First-principles data

A neutral native tellurium interstitial in Cu2Te in C2/m (Cu-rich case, periodic cell with 24 atoms) was studied in rVV10, where its defect formation energy equals 1.83 eV. Within r2SCAN, a neutral native lanthanum interstitial in La2Mg2Sb2N in I4/mmm (35-atom supercell, elemental reference states) is found to have a defect formation energy of 3.27 eV. Within r2SCAN, a neutral tellurium vacancy defect (site 3 of 6) in SnGe7Te8 in Pm (32-atom supercell, elemental reference states) is found to have a defect formation energy of 1.91 eV. A neutral aluminum vacancy defect (site 5 of 5) in Al5As2Sb3 in Cm (70-atom supercell, elemental reference states) was studied in HSE06 (remark: doubtful: it includes the strain energy of another functional's geometry), where its defect formation energy equals 3.71 eV. Within vdW-DF3-opt1, a neutral Sn vacancy (site 7 of 7) in Sn7Ge9 in P3m1 (48-atom cell, Ge-rich) (remark: doubtful: it includes the strain energy of another functional's geometry) is found to have a defect formation energy of 1.87 eV. Neutral antisite zirconium on the tantalum sublattice (site 2 of 2) in Ta3ZrC4 in I4/mmm (40-atom supercell, elemental reference states) was studied in rVV10 (remark: doubtful: it includes the strain energy of another functional's geometry), where its defect formation energy equals -0.69 eV. Neutral antisite scandium on the iridium sublattice in B2 IrSc in Pm-3m (Ir-rich case, periodic cell with 32 atoms) was studied in r2SCAN, where its defect formation energy equals 4.73 eV. Within r2SCAN, neutral antisite selenium on the mercury sublattice in HgTl2Se2 in P21/c (30-atom supercell, elemental reference states) is found to have a defect formation energy of 1.51 eV. A neutral Sn-on-La antisite (6-fold site) in La5Ga2Sn in I4/mcm (32-atom cell, from the pure elements) was studied in PBEsol, where its defect formation energy equals -0.71 eV. A neutral fluorine interstitial in Hg2Cd4S5Te in C222 (24-atom supercell, elemental reference states) was studied in r2SCAN, where its defect formation energy equals -1.76 eV. Within r2SCAN, a neutral Rh-on-Au antisite (14-fold site) in Ca4RhAu3 in R-3m (32-atom cell, from the pure elements) (remark: doubtful) is found to have a defect formation energy of 0.85 eV. Neutral antisite platinum on the gold sublattice in AuPt3Sr2Si4 in P-4m2 (40-atom supercell, elemental reference states) was studied in r²SCAN+SOC (remark: doubtful: it includes the strain energy of another functional's geometry), where its defect formation energy equals -1.05 eV.